DFT results

Al2AsP (P-4m2, No. 115), neutral arsenic vacancy defect (Vac(As)), 32-atom host supercell | GGA-PBEsol | net spin magnetic moment per cell 0.926 Bohr magnetons | max. atomic spin moment m_s 0.041 Bohr magnetons
RhGaSe3 (P21/m), sheet, 1 layer | PET-OMAD-S+D3(BJ) (machine-learned potential) | E_form -0.3 eV/atom
MoNiRu(010) surface (P21/m, No. 11), d_slab = 10.6 Å | BEEF-vdW (remark: doubtful: it includes the strain energy of another functional's geometry) | surface energy per unit area 2.5 J m-2
BaPPd(11-20) surface (P63/mmc, No. 194), d_slab = 10.4 Å | GGA-PBEsol | surface energy per unit area 0.9 J m-2
Al4Ge2RhY(11-20) surface (R-3m, No. 166), d_slab = 4.1 Å | optB88-vdW | N(E) within ~0.2 eV of E_F 0.310 states/eV per atom
CaIn2LaPt4 (P-6m2, No. 187), palladium on the platinum site (Pd(Pt)) (next to 3 Ca, 3 In, 1 La and 4 Pt), sublattice concentration 1/16 | MACE-MPA-0 (machine-learned potential) | substitution energy 0.1 eV
MgFeRhPt (F-43m), neutral Mg vacancy, 32-atom cell, from the pure elements | r²SCAN | E_form 1.9 eV
GeNSr2Zn(010) surface (P21/m, No. 11), d_slab = 9.4 Å | optB88-vdW | N(E) within ~0.2 eV of E_F 0.710 states/eV per atom
AlAuS2 (P2/c, No. 13) | optPBE-vdW | theoretical E_g (direct) 1.445 eV
Mo3S4Te4V (Imm2, No. 44), neutral tellurium antisite on the molybdenum site (Te(Mo)) (3-fold site), 24-atom host supercell | rVV10 | N(E) within ~0.4 eV of E_F 0.535 states/eV per atom
RbIO3 (rubidium iodate) (Pmn21, No. 31), (100) face, d_slab = 12.6 Å | DFT-LDA | electron affinity χ 2.9 eV
Ba2Nb4O15Sr3 (P3m1, No. 156) | MACE-MPA-0 (machine-learned potential) | volume 14 Å3/atom
AgAl2CuPtRhTi2 (I-4, No. 82) | DFT-LDA (remark: doubtful: it includes the strain energy of another functional's geometry) | E_form -0.6 eV/atom
tetragonal silver cadmium iodide (I-42m, No. 121), neutral silver vacancy defect (Vac(Ag)), 35-atom host supercell | DFT-LDA | theoretical maximum gap around the Fermi energy 1.748 eV | theoretical energy gap between occupied and unoccupied states 0.000 eV
BCCa2Ru2 (P4mm, No. 99) | PET-MAD-S 1.6 (machine-learned potential) | Θ_D (elastic) 336.6 K
Ni2Si2Zr (I4/mmm, No. 139), yttrium on the zirconium site (Y(Zr)), sublattice concentration 1/5 | HSE | N(E) within ~0.4 eV of E_F 0.379 states/eV per atom